Calculations on a nanosheet of SnPtSe₄ (biaxially strained in-plane by -2%) with PBEsol yield an a of 3.681 Å, a lattice constant b of 6.361 Å and a geometric thickness (center to center of the outermost atoms) of 3.064 Å.

Calculations on a Ge substitutional on Si (Ge(Si)) in orthorhombic PtSi (x_Ge = 25%) with PBEsol yield an a of 5.629 Å, a lattice constant b of 3.619 Å, a lattice constant c of 5.977 Å, an average bond length at the dopant site (8 nearest neighbors) of 2.654 Å and a lattice volume change on a per-atom basis of 2.233 %.